According to r2SCAN meta-GGA, cubic perovskite SrNbO3 in Pm-3m has a ρ_calc of 5.76 g cm⁻³, a decomposition energy ΔE_d (compound minus competing phases) of 4 meV atom⁻¹, an energy of cohesion of 6.44 eV/atom and a N(E_F) of 0.24 per eV per atom.

At the r2SCAN meta-GGA level, cubic perovskite MoNaO3 shows a ρ_calc of 4.80 g cm⁻³, a decomposition energy ΔE_d (compound minus competing phases) of 12 meV atom⁻¹, an energy of cohesion of 5.23 eV/atom and a N(E_F) of 0.21 per eV per atom.

According to r2SCAN meta-GGA, rock-salt EuS in Fm-3m has a ρ_calc of 6.03 g cm⁻³, a decomposition energy ΔE_d (compound minus competing phases) of -540 meV atom⁻¹, an energy of cohesion of 5.02 eV/atom and a N(E_F) of 0.33 per eV per atom. In the lab, it shows a density of 5.7 g/cm³ (cubic) and a cohesive energy of 204.8 kcal/mol (298 K).

According to r2SCAN meta-GGA, MnLiSiO4 in Imma has a ρ_calc of 4.03 g cm⁻³, a decomposition energy ΔE_d (compound minus competing phases) of 72 meV atom⁻¹ and an energy of cohesion of 5.47 eV/atom.

According to r2SCAN meta-GGA, ZnMgS2 in P-4m2 has a ρ_calc of 3.03 g cm⁻³ and an energy of cohesion of 3.57 eV/atom.

At the r2SCAN meta-GGA level, cubic perovskite EuLiH3 shows a ρ_calc of 5.22 g cm⁻³, a decomposition energy ΔE_d (compound minus competing phases) of -8 meV atom⁻¹, an energy of cohesion of 2.76 eV/atom and a N(E_F) of 0.04 per eV per atom.

At the r2SCAN meta-GGA level, Pb in Fm-3m shows a ρ_calc of 11.03 g cm⁻³, a decomposition energy ΔE_d (compound minus competing phases) of -1 meV atom⁻¹, an energy of cohesion of 2.82 eV/atom and a N(E_F) of 0.49 per eV per atom. In the lab, it shows a density of 11.35 g/cm³ (rolled) and a cohesive energy of 46.3 kcal/mol.

According to r²SCAN+rVV10, PSCl2F in Pnma has a ρ_calc of 2.06 g cm⁻³ and an energy of cohesion of 3.23 eV/atom.